Computed values

At the r2SCAN level, CrV2S4 in C2/m shows a C44 of 71.3 GPa, a C55 of 63.6 GPa, a C66 of 64.0 GPa, a C15 of -13.0 GPa, a C25 of 10.8 GPa and a C35 of 15.6 GPa.

According to r2SCAN, SrCu in Pnma has a spectral reflectance R(λ) at 450 nm of 47 %, a spectral reflectance R(λ) at 550 nm of 62 %, a spectral reflectance R(λ) at 633 nm of 67 % and a spectral reflectance R(λ) at 650 nm of 67 %.

At the r2SCAN level, Sc₂NiRh in P4/mmm shows a real part of the relative permittivity at 633 nm of -3.3 and an imaginary part of the dielectric function at 633 nm of 8.4.

According to r2SCAN, MgSn₂ in Fddd has a principal EFG component V_zz at the Mg site of 0.30 ×10²¹ V/m², an asymmetry parameter η of the Mg EFG tensor of 0.82, an absolute value of the nuclear quadrupole coupling constant of magnesium of 1.44 MHz, a highest Mg NQR frequency of 0.391 MHz, a principal EFG component V_zz at the Sn site of 5.96 ×10²¹ V/m² and an asymmetry parameter η of the Sn EFG tensor of 0.50.

According to r2SCAN, Hf₃In₅ in Cmmm has a ρ × λ (worst axis) of 21.2 ×10⁻¹⁶ Ω m².

According to r2SCAN, Sr12Zn5In in Immm has a g(E_F) of 0.69 per eV per atom.

According to r2SCAN, CaPdZn₂Ge in Imm2 has a mean Bader atomic volume of calcium of 14.2 Å³, a mean Bader atomic volume of palladium of 22.1 Å³, a mean Bader atomic volume of zinc of 17.2 Å³ and a mean Bader atomic volume of germanium of 22.1 Å³.

At the HSE06 level, Pm(OH)₃ in P6₃/m (remark: 4f levels left out) shows a theoretical minimum direct band gap of 5.43 eV.

According to r2SCAN, NiAuZn₂ in P4/mmm has a first-neighbor distance r(Ni–Zn) of 2.49 Å and a first-neighbor distance r(Au–Zn) of 2.73 Å.

According to r2SCAN, PbFCl-type HoSF has a principal EFG component V_zz at the S site of -2.66 ×10²¹ V/m², an asymmetry parameter η of the S EFG tensor of 0.00, an absolute value of the nuclear quadrupole coupling constant of sulfur of 4.46 MHz, a highest S NQR frequency of 2.23 MHz, a principal EFG component V_zz at the F site of 1.49 ×10²¹ V/m² and an asymmetry parameter η of the F EFG tensor of 0.00.

According to r2SCAN, Ag(AsF₆)F in Imma has a mean Bader atomic volume of silver of 15.3 Å³, a mean Bader atomic volume of arsenic of 5.1 Å³ and a mean Bader atomic volume of fluorine of 15.0 Å³.

According to r2SCAN+rVV10, SrY₅Se₆ in C2/m has a first-neighbor distance r(Y–Se) of 2.85 Å and a first-neighbor distance r(Sr–Se) of 2.96 Å.

At the r2SCAN level, EuAg₅In in Pnma shows an ω_p of 3.10 eV, an RMS Fermi velocity of 4.37 ×10⁵ m/s, a bulk resistivity × electron mean free path of 24.6 ×10⁻¹⁶ Ω m², an ω_p,min of 2.61 eV, a largest principal value of ω_p of 3.45 eV and a best-axis ρλ of 20.9 ×10⁻¹⁶ Ω m².

According to HSE06, FeNb2Se4 in C2/m has a theoretical bandgap energy of 0.00 eV.

At the r2SCAN level, Pd₉Cu₂Sb in P4/mmm shows a N(E_F) including spin-orbit coupling of 0.77 per eV per atom.

According to r2SCAN, Sr₂MgCuZn₂ in Ibam has an interband imaginary permittivity ε″ at 3 eV of 4.9 and an interband imaginary permittivity ε″ at 5 eV of 3.2.

At the r2SCAN level, La₈PdZn₂ in C2/m shows a width of the hyperbolic region of 0.00 eV and an average imaginary part of the interband relative permittivity (800–2500 nm) of 54.

At the r2SCAN level, Ag₂AlF₅ in Cmcm shows a principal EFG component V_zz at the Ag site of 7.11 ×10²¹ V/m², an asymmetry parameter η of the Ag EFG tensor of 0.72, a principal EFG component V_zz at the Al site of 1.83 ×10²¹ V/m², an asymmetry parameter η of the Al EFG tensor of 0.35, an absolute value of the nuclear quadrupole coupling constant of aluminum of 6.50 MHz and a highest Al NQR frequency of 1.90 MHz.

At the r2SCAN level, SrCuSn₄ in P2₁/m shows a Bader partial charge averaged over Sr sites of 1.36 e, a Bader partial charge averaged over Cu sites of -0.32 e and a Bader partial charge averaged over Sn sites of -0.26 e.

At the r2SCAN level, Y₄Ag₂AuAl in R3̄m shows a principal EFG component V_zz at the Ag site of 0.89 ×10²¹ V/m², an asymmetry parameter η of the Ag EFG tensor of 0.00, a principal EFG component V_zz at the Al site of -0.61 ×10²¹ V/m², an asymmetry parameter η of the Al EFG tensor of 0.00, an absolute value of the nuclear quadrupole coupling constant of aluminum of 2.16 MHz and a highest Al NQR frequency of 0.649 MHz.

At the r2SCAN level, CaHgO₂ in R3̄m shows a pressure derivative of the band gap of 22.6 meV/GPa, a theoretical V(dE_g/dV) of -1.55 eV, a theoretical direct-gap volume deformation potential a_V of 1.98 eV and a bulk modulus (K) of 68.5 GPa.

At the r2SCAN level, Sc₆RuZn₅ in Cmmm shows an unscreened Drude ħω_p of 3.48 eV, a minimum unscreened plasma energy over polarizations of 3.27 eV, a first (lowest) plasmon energy of 13.43 eV, a solar absorptance of an opaque sample of 47 %, a daylight transmittance of a 10 nm film of 27 % and a width of the hyperbolic region of 0.00 eV.

According to r2SCAN, BaMg₂RhZn in P4/mmm has a CIE 1976 lightness of 70, a CIELAB a* of -3, a CIE b* of 4 and a colour coordinate C* (CIELAB) of 5.

According to r2SCAN, CaAl₂ in Imma has a real part of the relative permittivity at 633 nm of 6.4 and an imaginary part of the dielectric function at 633 nm of 31.

According to r2SCAN, CaCu₂In₃ in P6/mmm has a first-neighbor distance r(Cu–In) of 2.72 Å and a first-neighbor distance r(Ca–Cu) of 3.39 Å.

At the HSE06 level, Eu₂CdZnGe₂ in P3m1 shows a theoretical bandgap energy of 0.00 eV.

According to r2SCAN+rVV10, K₂Li₂NpTe₄ in C2/m has a separation of the two highest valence bands in the VBM spin channel of 0.07 eV.

At the r2SCAN level, BaSr₂Ag₄ in Immm shows an atomic volume of 30.9 A^3/atom.

According to r2SCAN, BeZnSn₂As₄ in I4̄ has a B/G of 1.60, a v_l of 4.72 km/s, a transverse speed of sound of 2.76 km/s, an average speed of sound of 3.06 km/s, a Debye temperature θ_D of 317 K and an amorphous limit of the lattice thermal conductivity of 0.69 W/(m K).

According to r2SCAN, Sr4Pt2Al3 in C2/m has a Sr-4d N(E_F) per eV per Sr atom of 0.41, a Pt-5d N(E_F) per eV per Pt atom of 0.17 and an Al-3p N(E_F) per eV per Al atom of 0.40.

According to r2SCAN, Y6Ir5Ga7 in P63/mcm has an atomic volume of 18.1 A^3/atom.

According to r2SCAN, D03 Fe3Ga in Fm-3m has a g(E_F) of 1.19 per eV per atom.